PBE run on CoNi7Si4 (P-3m1), at 10 GPa finished: electronic DOS in a window of about ±0.4 eV centered on the Fermi energy = 0.547 states/eV per atom
LAK run on HfZrTi2Si8 (C222), +1.2% shear strain between [100] and [001] finished: electronic DOS in a window of about ±0.4 eV centered on the Fermi energy = 0.307 states/eV per atom